Computed values

crystal & symmetry & functional & remark & result \\
\hline
Zr2TiN & Immm & DFT-HSE06 & - & calculated bandgap energy 0.00 eV \\
tetragonal BeCN2 & I-4m2 & optB86b-vdW & - & bulk modulus 122 GPa \\
cubic Cd3GeN & Pm-3m & DFT-r2SCAN & - & calculated bandgap energy 0.00 eV \\
monoclinic HfZrTiSe5S & Cm & r²SCAN+D3(BJ) & doubtful: the cell and its end members may not have kept one structure & energy relative to the composition-weighted average of HfZrTiS6 and HfZrTiSe6 in their Cm forms 5.197 meV atom⁻¹ \\